Calculated properties

Tm3N2 (space group P-3m1), (10-11) surface / r²SCAN+D4 / work function: 2.94 eV
orthorhombic ZnBeGe$_{2}$N$_{4}$ (space group Pmn2$_{1}$, #31) / HSE06 / formation energy: -0.45 eV/atom
orthorhombic La$_{2}$MgO$_{4}$(010) surface (space group Cmce, #64) / r²SCAN / surface energy: 1.10 J/m2
tetragonal ScCu$_{2}$ (space group I4/mmm, #139) / PBEsol / magnetic moment: 0.00 μB/atom
orthorhombic HfAu$_{3}$ (space group Pmmn, #59) / r²SCAN / magnetic moment: 0.00 μB/atom
monoclinic Ag$_{2}$CdSnSeS$_{3}$ (space group Cm, #8) / r²SCAN+rVV10 / volume: 24.9 Å³/atom
orthorhombic Fe$_{3}$Rh$_{3}$Ge$_{2}$ (space group Pmmm, #47) / r²SCAN / mean energy of a set of vacancies: 0.49 eV
tetragonal ZnBeSe$_{2}$ (space group I$\bar{4}$2d, #122) / HISS / calculated band gap by HISS: 3.92 eV / calculated excess of the least direct gap over the band gap by HISS: 0.00 eV